Task: estimate the RPBE ΔSCF on r²SCAN+rVV10 geometries result for a Cl atom (in Cl4Nb; bonded to Nb) of reacted NbCl5 (split into Cl4Nb (on Rh) and Cl (on Rh)) on uncovered (111) face of rhodium (areal coverage of 1.01 per square nanometer) (remark: not checked against measurements; other products may be lower).
Answer: ΔEB(Cl 2p3/2) + Φ(adsorbate-free surface), relative to the average over 5 Cl bonded to Nb in gaseous NbCl5 -2.70 eV

Task: estimate the HSE06 ΔSCF on r²SCAN+rVV10 geometries result for a Cl atom (in Cl4Ta; bonded to Ta; accepting an H bond from O; one of 4 alike) of the adsorbed product of the step O-H* + TaCl5 → O-TaCl4* + HCl on amorphous Ta2O5 surface at a coverage of 4.7 OH per nm² (areal coverage of 0.79 per square nanometer) (remark: not checked against measurements; one small patch, and a learned potential made the glass; the surface is metastable, as it has a lower form; the product may have lower forms).
Answer: ΔBE Cl 2p3/2 vs. gaseous TaCl5 reference averaged over 5 Cl atoms bonded to Ta -2.28 eV

Q: What does HSE06 ΔSCF on r²SCAN+rVV10 geometries give for a Cl atom (bonded to In; accepting 2 H bonds from O) of intact adsorbed InMe2Cl on α-cristobalite SiO2(101) with 4.9 single silanols per nm² (coverage 0.61 per nm²) (remark: not checked against measurements)?
A: The core-level Cl 2p3/2 binding-energy shift (relative to Cl bonded to In in gaseous InMe2Cl) is -0.19 eV.

Q: What does r²SCAN ΔSCF on r²SCAN+rVV10 geometries give for a Cl atom (bonded to Hf of the surface; accepting an H bond from O) of reacted AlCl3 (split into AlCl2 (on Hf and O) and Cl (on Hf)) on hydroxylated monoclinic HfO2(001), with 7.6 bridging OH per nm² (coverage 0.95 per nm²) (remark: not checked against measurements; other products may be lower)?
A: The ΔBE(Cl 2p3/2) vs. Cl bonded to Al in AlCl3(g) is -3.77 eV, the ΔBE_initial(Cl 2p3/2) vs. Cl bonded to Al in AlCl3(g) is -2.13 eV and the final-state relaxation contribution to the Cl 2p3/2 chemical shift from chlorine bonded to aluminum in the free AlCl3 molecule is -1.64 eV.

Task: estimate the r²SCAN ΔSCF on r²SCAN+rVV10 geometries result for a Cl atom (bonded to Ta; Cl-Ta 2.30 Å) of intact adsorbed TaCl5 on O(2×1)/Mo(110) with threefold-hollow adsorption at θ_O = 0.5 (areal coverage of 0.89 per square nanometer) (remark: not checked against measurements; at best metastable, as a reacted form is lower; a charge-transfer final state, so the main line may lie higher).
Answer: ΔEB(Cl 2p3/2) + Φ(adsorbate-free surface), relative to the average over 5 Cl bonded to Ta in gaseous TaCl5 -2.14 eV and final-state (screening) part of the Cl 2p3/2 shift (relative to Cl bonded to Ta in gaseous TaCl5, a mean over 5 such atoms, after adding the adsorbate-free surface's work function) -2.04 eV

Q: What does HSE06 ΔSCF on r²SCAN+rVV10 geometries give for a Cl atom (bonded to Al; accepting an H bond from O; one of 3 alike) of intact adsorbed AlCl3 on (001)-oriented anatase TiO2 after surface hydroxylation (4.7 × 10¹⁴ terminal OH groups/cm²) (areal coverage of 0.78 per square nanometer) (remark: not checked against measurements; the real surface's full reconstruction is left out)?
A: The ΔBE(Cl 2p3/2) vs. Cl bonded to Al in AlCl3(g) is -2.05 eV.

Q: What does PBEsol ΔSCF on r²SCAN+rVV10 geometries give for a Cl atom (in Cl3Mo; bonded to Mo) of reacted MoCl5 (split into Cl3Mo (on Si and Ti) and 2 × Cl (on Ti)) on bare, unpassivated (001) surface of the C54 polymorph of TiSi2 (areal coverage of 0.64 per square nanometer) (remark: not checked against measurements; the thin slab distorts; the surface is metastable, as it has a lower form; may be in another magnetic state; other products may be lower)?
A: The Cl 2p3/2 binding energy shift relative to Cl bonded to H in gas-phase HCl (work function of the adsorbate-free surface added) is -6.04 eV.

Task: estimate the PBEsol ΔSCF on r²SCAN+rVV10 geometries result for a Cl atom (in Cl2HSi; bonded to Si; Cl-Si 2.03 Å) of reacted SiHCl3 (split into Cl2HSi (on O) and Cl (on Zn)) on fluorinated wurtzite ZnO(10-10), with 11.9 F per nm² (coverage 0.75 per nm²) (remark: not checked against measurements; the surface is metastable, as it has a lower form; other products may be lower).
Answer: ΔBE(Cl 2p3/2) vs. Cl bonded to Si in SiHCl3(g) -0.07 eV

Task: estimate the PBEsol ΔSCF on r²SCAN+rVV10 geometries result for a Cl atom (in ClSn; bonded to Sn, and to Ta of the surface) of reacted SnCl4 (split into Cl2Sn (on Ta) and 2 × Cl (on Ta)) on adsorbate-free cubic-phase TaN(100) with structural distortion (areal coverage of 0.65 per square nanometer) (remark: not checked against measurements; the thin slab distorts; the surface is metastable, as it has a lower form; the slab is probably too thin, so it may be 0.4 eV off; other products may be lower).
Answer: Cl 2p3/2 binding energy shift relative to Cl bonded to Sn in gas-phase SnCl4 (work function of the adsorbate-free surface added) -3.93 eV

Task: estimate the HSE06 ΔSCF on r²SCAN+rVV10 geometries result for a Cl atom (bonded to Al; accepting an H bond from O; one of 3 alike) of intact adsorbed AlCl3 on AlN(0001) with H2O adsorbed on a quarter of the first-layer Al atoms and OH on all the others (areal coverage of 1.00 per square nanometer) (remark: not checked against measurements; the slab has an unscreened polarization field; the surface is metastable, as it has a lower form; a bond of the surface opens).
Answer: ΔBE(Cl 2p3/2) vs. Cl bonded to Al in AlCl3(g) -3.84 eV

Q: What does r²SCAN ΔSCF on r²SCAN+rVV10 geometries give for a Cl atom (in AlCl; bonded to Al; accepting an H bond from O) of the adsorbed product of the step O-H* + O-AlMeCl* → (O)2AlCl* + CH4 (earlier: AlMe2Cl monomer binds at O-H and loses Me as CH4) on amorphous InGaZnO4 surface at a coverage of 6.9 OH per nm² (areal coverage of 0.86 per square nanometer) (remark: not checked against measurements; one small patch, and a learned potential made the glass; the surface is metastable, as it has a lower form; the product may have lower forms)?
A: The ΔEB(Cl 2p3/2) relative to gaseous Me2AlCl, Cl bonded to Al is -1.97 eV, the initial-state part of the Cl 2p3/2 shift (relative to Cl bonded to Al in gaseous AlMe2Cl) is -0.85 eV and the final-state (screening) part of the Cl 2p3/2 shift (relative to Cl bonded to Al in gaseous AlMe2Cl) is -1.12 eV.

Q: What does PBEsol ΔSCF on r²SCAN+rVV10 geometries give for a Cl atom (bonded to Ga of the surface) of reacted AlCl3 (split into AlCl2 (on Ga and N) and Cl (on Ga)) on clean GaN(10-10) (areal coverage of 1.01 per square nanometer) (remark: not checked against measurements; other products may be lower)?
A: The ΔBE(Cl 2p3/2) vs. Cl bonded to Al in AlCl3(g) is -3.31 eV.